DFT results

H⁺ bound to O at the 180° (110) domain wall in orthorhombic Pca2_1 HfO2, with the tetragonal pattern reversed and the polar layers in register, charge +1, defect at (0.25, 0.75, 0.25) of the non-polar parent's cell, 3-fold O site, one defect per 73 Å² of wall / r2SCAN+rVV10 / shortest bond length of H at its most favourable position at the domain wall: 0.98 Å / Bader charge of H at its most stable site at the domain wall: 0.59 e / shortest H bond length in the preferred domain: 0.97 Å / Bader charge of H in its preferred domain: 0.57 e
a-InGaZnO4 cooled at a rate of 270 × 10¹² K/s, In atom (with a share of the trapped electrons; neighbours O at 2.15, 2.22 and 2.33 Å; nearest metal Zn at 3.01 Å; 2.03 Å from the defect) at an O vacancy holding one H (charge -1; as H on metal; the missing O was bonded to 2 In and 1 Ga; nearest metals Zn at 1.7 Å, In at 2.0 Å, In at 2.5 Å, Zn at 3.0 Å and Ga at 3.5 Å) / r2SCAN (remark: such values missed their lab check, which had only other elements; a learned potential made the glass; it may ionize in a larger cell; metals trap two of the electrons, and in HSE06 such forms are almost never as stable as charge +1) / ¹¹⁵In NQCC (C_Q): 234 MHz / electric field gradient asymmetry parameter: 0.67
CoSi2 (Fm-3m), fluorite-type structure, in compression along [100], other stresses relaxed / RPBE (remark: past the first instability in r2SCAN) / compressive Cauchy stress at a compressive strain of 14%: 37.2 GPa / compressive Cauchy stress at a compressive strain of 16%: 48.0 GPa / compressive Cauchy stress at a compressive strain of 18%: 60.7 GPa / compressive Cauchy stress at a compressive strain of 20%: 75.8 GPa / compressive Cauchy stress at a compressive strain of 22%: 93.1 GPa / compressive Cauchy stress at a compressive strain of 24%: 112.5 GPa
Si:Bi (Fd-3m, [Bi] = 9.2×10²⁰ cm⁻³, 1.85% of Si sites), periodic array of neutral dopants, at the undoped r2SCAN lattice, no spin-orbit coupling / TASK on r2SCAN geometries (remark: the same calculation in HSE06 missed its lab check) / optical effective mass for the same electron doping modeled by a rigid Fermi-level shift in the undoped host: 0.353 m_e / rigid-band unscreened plasma energy of the pristine host at equal electron density: 1.89 eV